Simulation summary

compound, symmetry, case, functional, remark, lowest optical phonon frequency at Γ (imaginary shown as negative) [cm^-1]
Ge₄PbSn, #156, -, PET-OMAD-S (machine-learned potential), -, 27.19
NiPd₄, #139, -, PET-OMat-S (machine-learned potential), -, 86.88
Li₃Na₂P₂Rb, #166, -, GGA-PBEsol, -, -74.89
B₂MgTe₄, #87, -, SevenNet-l3i5 (machine-learned potential), -, 57.97
AsBiGa₂, #122, -, PET-OMAD-S (machine-learned potential), -, 43.74
AlSr₂Zn₃, #187, -, PET-OMAD-S (machine-learned potential), -, 77.27
CoGeNi₂Si₄, #25, -, PET-OMat-S (machine-learned potential), -, -54.13
S₂W, -, nanosheet, PET-OMat-S (machine-learned potential), -, 287.6
Cu₃Ir₄, #139, -, GGA-PBEsol, -, 54.37
BiISr₂, #123, -, GGA-PBEsol, -, 35.22
C2H12Ga2N2, P21/c, at 4 GPa, rVV10, -, 46.78
Al₂B₂NP₃, #156, -, SevenNet-0 (machine-learned potential), -, 74.40
Cu₂FeRh, #123, -, GGA-PBEsol, -, 161.7
CoIrSi, #129, -, GGA-PBEsol, -, 78.35
Co₇Mn, #187, -, r²SCAN, doubtful, 60.25
TlNiAlF6, P312, -, CHGNet 0.3.0 (machine-learned potential), -, 43.04